melt-quenched amorphous InGaZnO4 (quench rate 270 K/ps), O atom (neighbours Ga at 1.90 Å (which has 4 O), Ga at 1.91 Å (4 O), Zn at 2.11 Å (5 O), In at 2.27 Å (5 O)), defect-free, quenched sample 7 / HSE06 ΔSCF on r²SCAN geometries (remark: not checked against measurements; a learned potential made the glass) / XPS chemical shift ΔE_b of the O 1s level relative to its mean in the defect-free film 0.47 eV